DFT results

compound & system & theory & remark & result \\
\hline
bare Ru(0001) & surface Ru atom (bonded to 9 Ru, and to O of the adsorbate; 0.1 Å above the adsorbate-free surface's top heavy atom) beside intact adsorbed SiMe3(OMe), coverage 0.99 per nm² & PBEsol ΔSCF on r2SCAN+rVV10 geometries & its lab check passed, but had no case like this & Ru 3d5/2 core-level binding energy relative to E_F (calibrated against one experimental peak) 279.80 eV; Ru 3d5/2 BE shift from the substrate signal -0.20 eV \\
pristine RuAl(110) & surface Ru atom (bonded to H, 6 Al and 4 Ru, and to C of the adsorbate; level with the adsorbate-free surface's top heavy atom; one of 2 alike) beside intact adsorbed CoCp2, coverage 1.00 per nm² & r2SCAN ΔSCF on r2SCAN+rVV10 geometries & its lab check passed, but had no case like this; partly dissociated, with a bond stretched by over 18%; its calibration, in a metal, may not carry over; at best metastable, as a reacted form is lower & Ru 3d5/2 core-level binding energy relative to E_F (calibrated against one experimental peak) 278.97 eV \\